GAM predicts that Mg2RhGa (space group P63/mmc) has a DOS near E_F (about ±0.4 eV) of 0.497 states/eV per atom.

r²SCAN gives a W-on-Sc substitution in Sc3RuGa3Ge2 (space group P31m) (1 in 9) a lattice constant a of 6.658 Å, a c-axis length of 4.031 Å, a mean dopant-site bond length (CN = 15) of 3.081 Å and a volume change per atom of -1.532 %.

r²SCAN predicts that a Si-on-C substitution in TlBC4N4 (space group C2/c) (1 in 16) has a lattice constant a of 9.973 Å, a cell length b of 14.57 Å, a c-axis length of 7.145 Å, a mean nearest-neighbor distance d_NN of the dopant site of 1.585 Å and a volume change per atom of 3.010 %.

HSE06 gives YMoN3 (space group Ama2) a lattice constant a of 3.731 Å, a cell length b of 14.38 Å, a c-axis length of 5.392 Å, a density ρ of 5.209 g/cm^3, an average nearest-neighbor distance of 1.933 Å and a minimum interatomic distance of 1.760 Å.

HSE06 gives the (001) facet of V2Al3 (space group P4_132) (10.0 Å film) (remark: doubtful: it includes the strain energy of another functional's geometry) a surface energy per unit area of 1.78 J m⁻².

WC predicts that the (110) surface of Y2CoAl (space group P4/mmm) (4.8 Å film) has a work function φ of 2.27 eV.

PET-OMat-S (machine-learned potential) predicts that CoNi2Pt2Pd (space group I-4m2) has a shear modulus (VRH average) of 75.93 GPa, a Hill-averaged Young's modulus of 201.5 GPa, a highest phonon frequency at q = 0 for the cell used in the calculation of 239.2 cm⁻¹, a Poisson's ratio (Hill) of 0.327, a polycrystalline longitudinal sound velocity of 4.589 km s⁻¹ and a v_t (polycrystal) of 2.328 km s⁻¹.

LDA predicts that MoAs (space group P-6m2) has a DOS near E_F (about ±0.4 eV) of 0.498 states/eV per atom.

r²SCAN gives a Pb-on-Al substitution in Ni4Al (space group C2/m) (1 in 6) a lattice constant a of 7.881 Å, a cell length b of 3.596 Å, a c-axis length of 5.569 Å, a mean dopant-site bond length (CN = 12) of 2.601 Å and a volume change per atom of 2.928 %.

r²SCAN gives the (010) facet of CsInBr3 (space group P-1) (15.0 Å film) a surface energy per unit area of 0.12 J m⁻².

rev-vdW-DF2 predicts that InSb2Te3Se (space group Pm) has a mean nearest-neighbour (NN) distance of tellurium for a coordination number of 3 of 3.070 Å and a mean nearest-neighbour (NN) distance of selenium for a coordination number of 3 of 2.901 Å.

r²SCAN predicts that an Al-on-Sn substitution in Co2Si-type Pd2Sn (1 in 8) has a substitution energy E_sub of -0.86 eV.

r²SCAN predicts that the (10-10) facet of Sc2SbSe (space group R-3m) (10.2 Å film) has a work function φ of 3.71 eV.

LDA gives the (110) facet of Ti2NbSn (space group Cmcm) (10.4 Å film) (remark: doubtful: it includes the strain energy of another functional's geometry) a surface energy per unit area of 1.88 J m⁻².

HSE03 gives HfPt6Cu (space group P4/mmm) a DOS near E_F (about ±0.4 eV) of 0.648 states/eV per atom.

r²SCAN+SOC predicts that the (11-20) facet of CuIrS2 (space group R-3m) (7.1 Å film) has a VBM depth below vacuum of 5.30 eV.

PBEsol+DMFT gives a slab model of the (111) surface of Y2FeGa6 (about 15 Å thick (on the ordered crystal's own axes), with Zn for the outermost Ga) a largest screened d-shell local moment in the paramagnetic phase of 1.213 Bohr magnetons, a maximum equal-time d-shell moment of 2.012 Bohr magnetons and a mass enhancement m*/m of 1.669.

SCAN+rVV10 gives a (010) film of Zr3Pt3ZnAl2 (about 12 Å thick ({10-10} on the underlying hexagonal axes), with Pd for the outermost Pt) a DOS near E_F (about ±0.2 eV) of 0.649 states/eV per atom.

HISS predicts that TlHClBr (space group Cm) has a CBM effective mass of 0.61 m₀.

PBEsol gives a neutral vacant Si site (8-fold site) in Sc3Si5 (space group P1) (32-atom cell, Si-rich) a defect formation enthalpy ΔH_f of 1.30 eV.

LDA gives the (010) surface of La4CoCl5 (space group C2/m) (8.7 Å film) a VBM depth below vacuum of 2.61 eV.

r²SCAN+rVV10+SOC predicts that Ba2Pd6AuB (space group R-3m) has a DOS near E_F (about ±0.4 eV) of 0.248 states/eV per atom.

HSE06 predicts that a neutral vacant P site (site 3 of 3) in In6P3AsSb2 (space group Pm) (24-atom cell, from the pure elements) (remark: doubtful: it includes the strain energy of another functional's geometry) has a defect formation enthalpy ΔH_f of 2.47 eV.

r²SCAN gives a neutral vacant Fe site in Fe3GaGe2 (space group P6/mmm) (36-atom cell) a DOS near E_F (about ±0.4 eV) of 0.459 states/eV per atom, a spin polarization near the Fermi level of -25.14 %, a net spin magnetisation per cell of 34.64 Bohr magnetons and a maximum local spin moment of 2.376 Bohr magnetons.

HSE06 predicts that In5AlN5As (space group P1) has a DOS near E_F (about ±0.4 eV) of 0.052 states/eV per atom.

HSE12 gives Sc3Pd2 (space group P4/mbm) a DOS near E_F (about ±0.2 eV) of 0.426 states/eV per atom.

r²SCAN predicts that the (100) facet of MgCu2GeSe4 (space group I-42m) (14.3 Å film) has an E_vac − E_CBM of 5.21 eV.

PBEsol gives the (100) facet of LaScIn (space group P4/nmm) (9.4 Å film) (remark: doubtful: the cells may differ in a second way, such as a distortion that only some of them made, so their differences needn't come from the stated change) a DOS near E_F (about ±0.2 eV) of 1.466 states/eV per atom.

PBEsol gives the (001) facet of Ta2TiO6 (space group P4_2/mnm) (8.9 Å film) a calculated bandgap of 0.52 eV.

PBEsol gives the (100) facet of YFe4Si2 (space group P4_2/mnm) (3.5 Å film) a DOS near E_F (about ±0.2 eV) of 0.802 states/eV per atom and a maximum local spin moment of 2.436 Bohr magnetons.

PBEsol predicts that the (010) facet of Cd2HgS2Te (space group Imm2) (12.9 Å film) has a surface energy per unit area of 0.41 J m⁻².

r²SCAN+rVV10 gives CoNi2Cu (space group R-3m) a magnetic moment of 0.80 μB/atom.